According to hybrid DFT (HSE06), lead cadmium zinc selenide (PbCd$_{2}$ZnSe$_{4}$) (No. 1) (ordered P1 structure with 58% unlike-atom pairs) has a density of 5.988 g cm⁻³, an average nearest-neighbor distance of 2.592 Å, a unit cell dimension a of 7.452 Å, a b of 8.395 Å and a c-axis length of 8.626 Å.
According to DFT (r2SCAN), Hg$_{2}$Pb$_{2}$STe$_{3}$ (No. 12) has a density of 8.349 g cm⁻³, an average nearest-neighbor distance of 2.829 Å, a unit cell dimension a of 15.19 Å, a b of 4.513 Å, a c-axis length of 7.408 Å and a lattice parameter β (conventional cell) of 105.4 °.
At the DFT (r2SCAN) level, bcc Ru shows a density of 12.00 g cm⁻³, an average nearest-neighbor distance of 2.629 Å, a unit cell dimension a of 3.035 Å and a shortest interatomic distance involving Ru of 2.629 Å. In the lab, Ru (hcp, P63/mmc) shows a density of 12.3 g/cm³ (300 K).
At the DFT (r2SCAN) level, Au$_{8}$SiGe$_{3}$S$_{12}$ (No. 1) shows a density of 6.363 g cm⁻³, an average nearest-neighbor distance of 2.256 Å, a unit cell dimension a of 6.171 Å, a b of 8.005 Å, a c-axis length of 11.66 Å and a mean radius of the first coordination shell around the gold site of 2.677 Å.
At the DFT (r2SCAN) level, Co$_{4}$Ru$_{4}$Si$_{3}$Ge (No. 6) shows a density of 9.104 g cm⁻³, an average nearest-neighbor distance of 2.393 Å, a unit cell dimension a of 5.050 Å, a b of 4.001 Å, a c-axis length of 7.213 Å and a lattice parameter β (conventional cell) of 94.36 °.
At the DFT (r2SCAN) level, Al$_{2}$In$_{5}$N$_{3}$P$_{4}$ (No. 160) shows a density of 4.796 g cm⁻³, an average nearest-neighbor distance of 2.270 Å, a unit cell dimension a of 3.806 Å, a c-axis length of 65.75 Å and an avg. NN distance at the P site (4 neighbors) of 2.411 Å.
At the HSE06+D3 level, CIn$_{4}$Cl$_{6}$O (No. 160) shows a density of 3.087 g cm⁻³, an average nearest-neighbor distance of 2.177 Å, a unit cell dimension a of 13.31 Å, a c-axis length of 7.364 Å and a mean radius of the first coordination shell around the indium site of 2.506 Å.
According to DFT (r2SCAN), the Ti-Li-Pd-Zn compound Ti$_{8}$LiPdZn$_{2}$ (No. 139) has a density of 5.391 g cm⁻³, an average nearest-neighbor distance of 2.766 Å, a unit cell dimension a of 4.196 Å, a c-axis length of 21.94 Å and an avg. NN distance at the Li site (12 neighbors) of 2.858 Å.